According to PBE, PdNiGe2 (space group Pmn21, orthorhombic) (+0.5% uniaxial strain along [100]) has an average DOS within approximately ±0.2 eV of the Fermi level of 0.290 states/eV per atom, a strain energy of 0.024 meV per atom and a uniaxial stress (+ tensile, − compressive) of 0.257 GPa.